{"formula": "cubic Na₂VNbO₆", "sg": "Fm3̄m", "xc": "SevenNet-0 (machine-learned potential)", "G_VRH [GPa]": 81.30, "VRH-averaged elastic modulus E [GPa]": 210.6, "elastic stiffness c11 [GPa]": 326.4, "elastic stiffness c12 [GPa]": 93.56, "elastic stiffness c44 [GPa]": 63.72, "ν (Hill average)": 0.295}
{"formula": "orthorhombic InCl", "sg": "Cmcm", "xc": "rev-vdW-DF2", "G_VRH [GPa]": 7.25, "VRH-averaged elastic modulus E [GPa]": 19.04, "ν (Hill average)": 0.314, "polycrystalline longitudinal elastic wave velocity vl [km/s]": 2.514, "speed of sound (shear waves, polycrystal) [km/s]": 1.309}